Calculations on the etch step HCl(g) → Cl (on 2 La) + H (on 1 OH) (HCl splitting its H-Cl bond, starting over La and O) on hydroxylated hexagonal La2O3(0001), with 10.0 OH per nm² (1.20 nm² cell) with RPBE//r2SCAN+rVV10 (remark: not checked against measurements; the surface has many forms, and lower ones may exist; the surface is metastable, as it has a lower form) yield a product energy minus the sum of the isolated reactant energies of -0.87 eV. Calculations on the ligand transfer F* + Si(CH3)4 → CH3* + SiF(CH3)3, which hands CH3 to the added Ga atom (originally bonded to 6 F) on GaF3(01-12) plus one GaF3 unit (2.01 nm² cell) with HSE06-D3(BJ)//r2SCAN+rVV10 (remark: not checked against measurements; a surface atom is also pulled from its site) yield an energy change from the separated reactants to the products as adsorbed, desorption not included of -2.17 eV. With RPBE//r2SCAN+rVV10, we obtain for the etch step *NH + HBr(g) → Br (held as an anion, near the surface but with no covalent bond to it) + *NH-H (HBr splitting its H-Br bond) on (10-10)-oriented AlN with one Al–OH bond per surface Al and one N–H bond per surface N (0.93 nm² cell) (remark: not checked against measurements; other bonds change too; the surface is metastable, as it has a lower form) a product energy minus the sum of the isolated reactant energies of -0.23 eV. With optB88-vdW//rev-vdW-DF2, we obtain for dissociation of adsorbed CH3CCH into CH3CC* and H* on Al-terminated Ni2Al3(10-11) (remark: not checked against measurements) a ΔE_r (each adsorbed species calculated separately) of 0.46 eV.